Simulation summary

Crystal, Symmetry, measured, Method, Bulk modulus [GPa]
NaI, Fm-3m, bulk modulus 14.5 GPa, PBEsol, 18
defect chalcopyrite HgAl2Se4, I-4, "bulk modulus 66 GPa (defect chalcopyrite, second-order Birch-Murnaghan fit, high-pressure X-ray diffraction)", PET-MAD-S 1.6 (machine-learned potential), 38